First-principles data

[DFT (PBEsol)] W5Si3 (I4/mcm), jump of one host W atom into a neighboring W vacancy, 3.02 Å jump with fractional vector 0.08, 0.28, -0.25, from the 16k W site to the 4b W site (remark: not checked against measurements): forward hop barrier = 3.87 eV, energy barrier for the reverse jump = 3.07 eV